Calculated properties

the reaction Al(CH3)2Cl* → Al(CH3)Cl* + CH3* on Al/Cu-terminated η2-CuAl(001) (axes b < c < a) was studied in harmonic transition-state theory on r²SCAN+rVV10//rev-vdW-DF2 (remark: the same calculation in rev-vdW-DF2 missed its lab check on barriers), where its log10 of the rate constant of the forward reaction in s⁻¹ at 200 °C equals 6.0, its log10 of the rate constant of the forward reaction in s⁻¹ at 300 °C equals 7.2, its log10 of the rate constant of the forward reaction in s⁻¹ at 400 °C equals 8.0, its log10 of the reverse rate coefficient in s⁻¹ per surface site at 300 °C, for unit coverages of the reacting species equals 7.1 and its log10 of the fraction of gas-phase collisions with the surface that lead to reaction at 300 °C equals 0.0. An O atom (bonded to 3 In; 2.98 Å from the defect) at an O vacancy with one H 2.6 Å away (charge -1; as H on metal; the missing O was bonded to 3 In; the metals nearest to the vacant site are In at 1.7 Å, In at 1.8 Å, In at 2.3 Å, In at 3.1 Å and Ga at 3.4 Å) in amorphous In-Ga-Zn oxide (In:Ga:Zn = 2:1:1) was studied in r2SCAN meta-GGA (remark: not checked against measurements; a learned potential made the glass; it may ionize in a larger cell; metals trap two of the electrons, and in HSE06 such forms are almost never as stable as charge +1; without the cell's charged background, about 0.2 eV higher per unit of positive charge; with the core hole its sign may differ), where its initial-state O 1s binding energy relative to the average for oxygen in the defect-free film equals -0.57 eV and its O 1s binding energy shift in the initial-state approximation, relative to the same atom without the defect equals 0.05 eV. Within rev-vdW-DF2, TaCl5 on TaSi2(10-12) with Si termination and an I precoverage of 6.5 per nm² (surface cell area 1.53 nm²) (remark: this method missed its lab check on clean surfaces; the surface itself rearranges; an adsorbed state may be short-lived; the search may have missed a lower arrangement of the layer) is found to have an adsorption energy E_ads (negative = bound) of -0.52 eV. the aqueous equilibrium [Au(C3H3O4)(OH)]⁻ ⇌ [Au(C3H2O4)(OH)]²⁻ + H⁺ (ligand, in any protonation state: malonate) was studied in ωB97M-V/C-PCM//B3LYP-D4 with no outer waters and a literature proton hydration energy (remark: the same calculation in ωB97M-V/SMD missed its lab check), where its pKa value at 25 °C equals 11.7.